Computed values

We ran r2SCAN+rVV10 on tetragonal HfSiO₄(110)/cubic MgO(100) and found that its interfacial work of separation is 0.877 J/m2, its smallest cross-interface atomic separation is 2.08 Å and its interface dipole Δ is 1.27 eV.

When cubic Au(111)/cubic Xe(111) is calculated with r2SCAN+rVV10 (remark: this method failed a lab check: work of separation), the interfacial work of separation is 0.259 J/m2.